## Ba1 O3 Pt1 (space group C2/m, No. 12)
r2SCAN shifted to the HSE06 gap results
refractive index at long wavelengths: 2.19
electronic permittivity: 4.78
refractive index at 589 nm: 2.25
birefringence at long wavelengths: 0.274
birefringence at 589 nm: 0.303
Abbe number: 24

## LaAlV$_2$O$_8$ (space group P$\bar{3}$m1, #164)
r2SCAN shifted to the HSE06 gap results
refractive index at long wavelengths: 1.98
electronic permittivity: 3.92
refractive index at 589 nm: 2.03
birefringence at long wavelengths: 0.025
birefringence at 589 nm: 0.020
Abbe number: 28

## NaAgPuBr$_6$ (space group P$\bar{3}$1c, #163)
r2SCAN+rVV10 shifted to the HSE06 gap results
refractive index at long wavelengths: 2.12
electronic permittivity: 4.51
refractive index at 589 nm: 2.48
birefringence at long wavelengths: 0.084
birefringence at 589 nm: 0.312
onset of direct absorption at 1 per μm: 1.65 eV

## HfAuGa (space group F$\bar{4}$3m, #216)
r2SCAN shifted to the HSE06 gap results
refractive index at long wavelengths: 4.19
electronic permittivity: 17.6
refractive index at 589 nm: 5.19
onset of direct absorption at 1 per μm: 1.31 eV
computed onset above band gap: 0.49 eV
onset of direct absorption at 10 per μm: 1.57 eV

## K$_2$VF$_5$·H$_2$O (space group C2/c, #15)
r2SCAN+U shifted to the HSE06 gap results
refractive index at long wavelengths: 1.44
electronic permittivity: 2.07
refractive index at 589 nm: 1.45
birefringence at long wavelengths: 0.045
birefringence at 589 nm: 0.047
Abbe number: 79

## caesium bismuth bromide perovskite
r2SCAN+rVV10 shifted to the HSE06 gap results
refractive index at long wavelengths: 2.07
electronic permittivity: 4.28
refractive index at 589 nm: 2.20
birefringence at long wavelengths: 0.004
birefringence at 589 nm: 0.011
Abbe number: 10

## Li$_3$Ce$_2$AgS$_6$ (space group C2/m, #12)
r2SCAN shifted to the HSE06 gap results
refractive index at long wavelengths: 2.86
electronic permittivity: 8.20
refractive index at 589 nm: 2.33
birefringence at long wavelengths: 0.408
birefringence at 589 nm: 0.751
onset of direct absorption at 1 per μm: 1.26 eV

## K$_2$TaF$_6$ (space group P4$_2$/mnm, #136)
r2SCAN shifted to the HSE06 gap results
refractive index at long wavelengths: 1.40
electronic permittivity: 1.96
refractive index at 589 nm: 1.42
birefringence at long wavelengths: 0.014
birefringence at 589 nm: 0.025
onset of direct absorption at 1 per μm: 6.66 eV

## Cs$_2$NaZrCl$_6$ (space group Fm$\bar{3}$m, #225)
r2SCAN+rVV10 shifted to the HSE06 gap results
refractive index at long wavelengths: 1.79
electronic permittivity: 3.20
refractive index at 589 nm: 1.62
onset of direct absorption at 1 per μm: 1.66 eV
computed onset above band gap: 0.20 eV
onset of direct absorption at 10 per μm: 1.66 eV

## Sr$_2$ZnO$_2$IBr (space group I4mm, #107)
r2SCAN shifted to the HSE06 gap + SOC results
refractive index at long wavelengths: 1.98
electronic permittivity: 3.92
refractive index at 589 nm: 2.03
birefringence at long wavelengths: 0.030
birefringence at 589 nm: 0.037
Abbe number: 29

## KCuMnCl6 (space group C2)
r2SCAN+U+rVV10 shifted to the HSE06 gap results
refractive index at long wavelengths: 1.89
electronic permittivity: 3.59
refractive index at 589 nm: 2.25
birefringence at long wavelengths: 0.380
birefringence at 589 nm: 0.997
onset of direct absorption at 1 per μm: 2.18 eV

## BaAu$_2$Te$_2$ (space group Pnma, #62)
r2SCAN+rVV10 shifted to the HSE06 gap results
refractive index at long wavelengths: 3.58
electronic permittivity: 12.8
refractive index at 589 nm: 4.15
birefringence at long wavelengths: 0.188
birefringence at 589 nm: 0.948
onset of direct absorption at 1 per μm: 0.92 eV

## Tl$_3$Mn$_2$PaSe$_6$ (space group C2/m, #12)
r2SCAN+rVV10 shifted to the HSE06 gap results
refractive index at long wavelengths: 3.06
electronic permittivity: 9.38
refractive index at 589 nm: 3.85
birefringence at long wavelengths: 0.148
birefringence at 589 nm: 0.034
onset of direct absorption at 1 per μm: 1.92 eV

## MnGeF6 (space group R-3)
r2SCAN+U shifted to the HSE06 gap results
refractive index at long wavelengths: 1.45
electronic permittivity: 2.12
refractive index at 589 nm: 1.46
birefringence at long wavelengths: 0.003
birefringence at 589 nm: 0.004
Abbe number: 77

## half-Heusler HfRhAs
r2SCAN shifted to the HSE06 gap results
refractive index at long wavelengths: 3.87
electronic permittivity: 15.0
refractive index at 589 nm: 4.33
onset of direct absorption at 1 per μm: 1.04 eV
computed onset above band gap: 0.05 eV
onset of direct absorption at 10 per μm: 2.19 eV

## CsMgScS$_3$ (space group Cmcm, #63)
r2SCAN+rVV10 shifted to the HSE06 gap results
refractive index at long wavelengths: 2.15
electronic permittivity: 4.63
refractive index at 589 nm: 2.26
birefringence at long wavelengths: 0.108
birefringence at 589 nm: 0.144
Abbe number: 14

## VP$_2$O$_7$ (space group P2$_1$/c, #14)
r2SCAN+U shifted to the HSE06 gap results
refractive index at long wavelengths: 1.83
electronic permittivity: 3.34
refractive index at 589 nm: 1.90
birefringence at long wavelengths: 0.105
birefringence at 589 nm: 0.129
onset of direct absorption at 1 per μm: 2.84 eV

## C20H26O16Zn2 (space group P-1)
r2SCAN+rVV10 shifted to the HSE06 gap results
refractive index at long wavelengths: 1.71
electronic permittivity: 2.93
refractive index at 589 nm: 1.75
birefringence at long wavelengths: 0.294
birefringence at 589 nm: 0.331
Abbe number: 23

## CsRbPtS2 (space group Imm2)
r2SCAN+rVV10 shifted to the HSE06 gap results
refractive index at long wavelengths: 2.29
electronic permittivity: 5.23
refractive index at 589 nm: 2.43
birefringence at long wavelengths: 0.525
birefringence at 589 nm: 0.675
onset of direct absorption at 1 per μm: 2.95 eV

## NaLiHgBr$_4$ (space group Imma, #74)
r2SCAN+rVV10 shifted to the HSE06 gap results
refractive index at long wavelengths: 1.93
electronic permittivity: 3.72
refractive index at 589 nm: 2.02
birefringence at long wavelengths: 0.038
birefringence at 589 nm: 0.051
Abbe number: 12

## RbPrHgSe3 (space group Cmcm)
r2SCAN+rVV10 shifted to the HSE06 gap results
refractive index at long wavelengths: 2.47
electronic permittivity: 6.08
refractive index at 589 nm: 2.75
birefringence at long wavelengths: 0.161
birefringence at 589 nm: 0.192
onset of direct absorption at 1 per μm: 2.21 eV

## RbBe$_4$P$_3$ (space group P4/mmm, #123)
r2SCAN shifted to the HSE06 gap results
refractive index at long wavelengths: 2.75
electronic permittivity: 7.59
refractive index at 589 nm: 2.89
birefringence at long wavelengths: 0.118
birefringence at 589 nm: 0.020
onset of direct absorption at 1 per μm: 1.62 eV

## Sr2MgZrS5 (space group Cmc21)
r2SCAN shifted to the HSE06 gap results
refractive index at long wavelengths: 2.38
electronic permittivity: 5.66
refractive index at 589 nm: 2.58
birefringence at long wavelengths: 0.139
birefringence at 589 nm: 0.173
onset of direct absorption at 1 per μm: 2.43 eV

## CaAg2Te2 (space group P-3m1)
r2SCAN+rVV10 shifted to the HSE06 gap results
refractive index at long wavelengths: 2.81
electronic permittivity: 7.90
refractive index at 589 nm: 3.24
birefringence at long wavelengths: 0.109
birefringence at 589 nm: 0.353
onset of direct absorption at 1 per μm: 1.95 eV